Computed values

Q: What does r²SCAN+D3(BJ) give for ScHf3Te8 (C2/m)?
A: The near-Fermi-level density of states (DOS, window half-width ≈ 0.4 eV) is 0.250 states/eV per atom.

Task: estimate the AM05 result for CuBaPS4(100) (I-4, no. 82) (10.1 Å thick film).
Answer: calculated band gap 2.3 eV

Q: What does r²SCAN+D3(BJ) give for a 2D form of V2MgCl6 (C2/m, no. 12) (1-layer) (remark: not the ground state)?
A: The electron affinity χ is 2.9 eV.

Q: What does r²SCAN give for Co8Ti7Lu (Cmmm, no. 65) (middle pair)?
A: The shortest Lu···Lu pair distance d_min is 4.270 angstrom.